Computed values

LAK ΔSCF on r²SCAN geometries run on amorphous ternary oxide containing indium and zinc in a mole ratio of 1 to 3, In atom (with a share of the trapped electrons; neighbours O at 2.16, 2.21, 2.25 and 2.45 Å; nearest metal In at 2.89 Å; 2.93 Å from the defect) at interstitial H (charge -1; as a hydroxyl; nearest metals Zn at 2.4 Å, Zn at 2.9 Å, In at 2.9 Å, Zn at 2.9 Å and In at 3.0 Å) (remark: not checked against measurements; a learned potential made the glass; it may ionize in a larger cell; metals trap two of the electrons, and in HSE06 such forms are almost never as stable as charge +1; includes a lasting rearrangement of the glass; without the cell's charged background, about 0.2 eV higher per unit of positive charge) finished: core-level In 3d binding-energy shift (relative to its element's mean in the defect-free film) = -0.67 eV